Computed values

## the reaction N2H4* → 2 NH2* on Mo(321) precovered with 7.2 Cl per nm², 1.11 nm² cell
rev-vdW-DF2 results
breaking N–N bond length in the transition state: 1.90 angstrom
modulus of the imaginary harmonic frequency of the transition structure on a rigid slab: 517 cm-1
q$_{Bader}$(ads) at the TS: -0.22 e
ZPE correction to E$_{a}$,fwd: -0.12 eV